Task: estimate the rev-vdW-DF2 result for Sn2AsTe (space group R-3m).
Answer: ρ 6.57 g/cm³, energy above the convex hull of competing phases 34 meV per atom and electronic DOS g(EF) 0.62 per eV per atom

Q: What does r²SCAN+U+rVV10 give for BeCo₂O₄ (space group Fd3̄m, cubic)?
A: The ρ is 5.64 g/cm³ and the energy above the convex hull of competing phases is 6 meV per atom.

Task: estimate the r2SCAN result for CeHfAsO₆ (space group P312, trigonal).
Answer: ρ 6.82 g/cm³, energy above the convex hull of competing phases 149 meV per atom and atomization energy per atom 6.18 eV per atom

Q: What does r²SCAN+rVV10 give for GdReB₂ (space group Pnma, orthorhombic)?
A: The ρ is 11.91 g/cm³, the atomization energy per atom is 6.74 eV per atom and the electronic DOS g(EF) is 0.141 per eV per atom.